Q: What does MACE-MPA-0 (machine-learned potential) give for intermetallic FeCo2Ni (P4/mmm)?
A: The volume is 11.3 Å³ per atom.

Q: What does r²SCAN+rVV10 give for Ag2HfSe3 (C2/m)?
A: The computed E_gap is 1.03 eV.